amorphous SiO2 with 4.1 OH per nm², reaction [C2H2N3]* + Mo(CO)6 → [C2H2N3]Mo(CO)5* + CO at a full inhibitor layer of 1,2,4-triazole (bound by triazole + OH* → C2H2N3* + H2O; 3.4 per nm²), less one molecule per cell,, 1.45 nm² cell, gas at 10 Pa; transition-state theory on r²SCAN+rVV10 (remark: not checked against measurements; one patch of a glass that a learned potential made; the slab has a lower form; with estimated vibrations); Arrhenius activation energy for product desorption into the gas phase at 250 °C: 0.23 eV; log10(A_des / s⁻¹) for the gaseous product at 250 °C: 13.5; log10 of the desorption rate constant of the gaseous product in s⁻¹ at 250 °C: 11.3